Computed values

| Formula | System | Theory | Remark | Result |
|---|---|---|---|---|
| free-standing monolayer h-BN with a Stone-Wales defect and one adsorbed Au atom | at its adsorption site for approach from above, sheet supercell of 72 atoms | HSE06+rVV10 on r²SCAN+rVV10 geometries | the atom heals the defect | HOMO energy relative to the vacuum level on the atom's side -4.97 eV; E_LUMO vs. vacuum level on the side with the atom -3.33 eV |
| one W atom on free-standing monolayer 1H-MoS2 with one S vacancy in the upper face, at 6% biaxial tension | where it lands from above, in a periodic sheet of 80 atoms | r²SCAN+rVV10 | - | HOMO energy relative to the vacuum level on the atom's side -5.65 eV; E_LUMO vs. vacuum level on the side with the atom -5.29 eV |
| one V atom on a free-standing trigonal-prismatic (1H) MoS₂ monolayer with two adjacent S top-bottom pairs missing | relaxed adsorbed position, 77 atoms per periodic cell of the sheet | HSE06+rVV10 on r²SCAN+rVV10 geometries | - | HOMO energy relative to the vacuum level on the atom's side -5.95 eV; E_LUMO vs. vacuum level on the side with the atom -4.80 eV |
| single Mo adatom on a free-standing h-BN monolayer containing a divacancy | relaxed adsorbed position, 70 atoms per periodic cell of the sheet | r²SCAN+rVV10 | - | HOMO energy relative to the vacuum level on the atom's side -4.42 eV; E_LUMO vs. vacuum level on the side with the atom -2.91 eV |
| one Al atom on substrate-free monolayer 1H-WS₂ with one vacant W site | relaxed adsorbed position, 80 atoms per periodic cell of the sheet | r²SCAN+rVV10 | the spin state depends on the k-mesh | HOMO energy relative to the vacuum level on the atom's side -5.75 eV; E_LUMO vs. vacuum level on the side with the atom -5.20 eV |
| single In atom on suspended single-layer GaSe with one V_Se in the top face | at its adsorption site for approach from above, sheet supercell of 63 atoms | r²SCAN+rVV10 | - | HOMO energy relative to the vacuum level on the atom's side -4.90 eV; E_LUMO vs. vacuum level on the side with the atom -4.21 eV |
| one Ga atom on a free-standing 1H-WS₂ monolayer with a top-bottom S vacancy pair at the closest possible separation | relaxed adsorbed position, 79 atoms per periodic cell of the sheet | HSE06+rVV10 on r²SCAN+rVV10 geometries | - | HOMO energy relative to the vacuum level on the atom's side -5.26 eV; E_LUMO vs. vacuum level on the side with the atom -4.38 eV |
| single Ir atom on freestanding 1T-HfS₂ monolayer with two S vacancies at nearest sites on opposite faces | relaxed adsorbed position, 46 atoms per periodic cell of the sheet | r²SCAN+rVV10 | the spin state depends on the k-mesh | HOMO energy relative to the vacuum level on the atom's side -5.01 eV; E_LUMO vs. vacuum level on the side with the atom -4.85 eV |
| free-standing monolayer h-BN with a four-atom hole (one N and its three neighbours) whose 6 rim atoms are replaced by O | periodic sheet model, 68 atoms per supercell | HSE06+rVV10 on r²SCAN+rVV10 geometries | - | HOMO level (vacuum level = 0) -6.80 eV; lowest unoccupied level relative to vacuum -1.04 eV |
| single Re adatom on a free-standing pristine 1T-PtSe₂ monolayer | relaxed adsorbed position, 48 atoms per periodic cell of the sheet | HSE06+rVV10 on r²SCAN+rVV10 geometries | - | HOMO energy relative to the vacuum level on the atom's side -5.39 eV; E_LUMO vs. vacuum level on the side with the atom -4.62 eV |
| one vanadium atom on an unsupported, defect-free monolayer of 1H-WSe₂ | relaxed adsorbed position, 81 atoms per periodic cell of the sheet | r²SCAN+rVV10 | - | HOMO energy relative to the vacuum level on the atom's side -4.01 eV; E_LUMO vs. vacuum level on the side with the atom -3.36 eV |
| K adatom on freestanding 1H-MoS₂ (monolayer) with one Mo atom substituted by Nb | relaxed adsorbed position, 81 atoms per periodic cell of the sheet | HSE06+rVV10 on r²SCAN+rVV10 geometries | - | HOMO energy relative to the vacuum level on the atom's side -5.33 eV; E_LUMO vs. vacuum level on the side with the atom -3.19 eV |
| Ti adatom on a free-standing 1H-MoS₂ monolayer with a single top-side S vacancy, biaxially stretched by 6% | at its adsorption site for approach from above, sheet supercell of 80 atoms | r²SCAN+rVV10 | - | HOMO energy relative to the vacuum level on the atom's side -5.55 eV; E_LUMO vs. vacuum level on the side with the atom -5.22 eV |
| one Li atom on free-standing monolayer 1H-MoS2 with a 21.8° tilt boundary of pentagons and heptagons, with Mo-Mo bonds | where it lands, in a periodic sheet of 120 atoms | r²SCAN+rVV10 | the cell has a second, opposite boundary | HOMO energy relative to the vacuum level on the atom's side -5.27 eV; E_LUMO vs. vacuum level on the side with the atom -5.12 eV |
| one Zn atom on free-standing monolayer 1H-MoSe2 with two Se vacancies, one in each face and as close as they can be | where it lands, in a periodic sheet of 79 atoms | r²SCAN+rVV10 | - | HOMO energy relative to the vacuum level on the atom's side -4.99 eV; E_LUMO vs. vacuum level on the side with the atom -4.35 eV |
| one Sb atom on free-standing monolayer h-BN with a 21.8° tilt boundary of pentagons and heptagons, with N-N bonds | where it lands from above, in a periodic sheet of 96 atoms | r²SCAN+rVV10 | the cell has a second, opposite boundary | HOMO energy relative to the vacuum level on the atom's side -5.09 eV; E_LUMO vs. vacuum level on the side with the atom -3.28 eV |
| one Bi atom on free-standing monolayer 1H-MoS₂ with O substituting both S atoms of one column | relaxed adsorbed position, 81 atoms per periodic cell of the sheet | HSE06+rVV10 on r²SCAN+rVV10 geometries | - | HOMO energy relative to the vacuum level on the atom's side -5.33 eV; E_LUMO vs. vacuum level on the side with the atom -4.32 eV |
| one iron atom on an unsupported, defect-free monolayer of 1H-MoSe₂ | relaxed adsorbed position, 81 atoms per periodic cell of the sheet | r²SCAN+rVV10 | - | HOMO energy relative to the vacuum level on the atom's side -4.65 eV; E_LUMO vs. vacuum level on the side with the atom -3.84 eV |
| one Al atom on free-standing pristine monolayer h-BN, at 4% biaxial tension | where it lands, in a periodic sheet of 72 atoms | HSE06+rVV10 on r²SCAN+rVV10 geometries | - | HOMO energy relative to the vacuum level on the atom's side -3.61 eV; E_LUMO vs. vacuum level on the side with the atom -2.30 eV |
| one Au atom on free-standing pristine monolayer MoS₂ in the 1H phase, under 2% biaxial tension | relaxed adsorbed position, 81 atoms per periodic cell of the sheet | r²SCAN+rVV10 | - | HOMO energy relative to the vacuum level on the atom's side -5.26 eV; E_LUMO vs. vacuum level on the side with the atom -4.80 eV |
| one Ga atom on free-standing monolayer h-BN with a four-atom hole (one B and its three neighbours) | where it lands, in a periodic sheet of 68 atoms | HSE06+rVV10 on r²SCAN+rVV10 geometries | - | HOMO energy relative to the vacuum level on the atom's side -3.74 eV; E_LUMO vs. vacuum level on the side with the atom -2.57 eV |
| single Sr adatom on a free-standing pristine 1T-PtS₂ monolayer | relaxed adsorbed position, 48 atoms per periodic cell of the sheet | HSE06+rVV10 on r²SCAN+rVV10 geometries | - | HOMO energy relative to the vacuum level on the atom's side -4.42 eV; E_LUMO vs. vacuum level on the side with the atom -3.27 eV |
| Ga adatom on freestanding 1H-MoS₂ (monolayer) with one Mo atom substituted by Nb | relaxed adsorbed position, 81 atoms per periodic cell of the sheet | HSE06+rVV10 on r²SCAN+rVV10 geometries | - | HOMO energy relative to the vacuum level on the atom's side -6.12 eV; E_LUMO vs. vacuum level on the side with the atom -3.96 eV |
| one Ag atom on free-standing pristine monolayer 1H-MoS2, at 2% biaxial tension | where it lands, in a periodic sheet of 81 atoms | r²SCAN+rVV10 | the spin state depends on the k-mesh | HOMO energy relative to the vacuum level on the atom's side -4.44 eV; E_LUMO vs. vacuum level on the side with the atom -4.35 eV |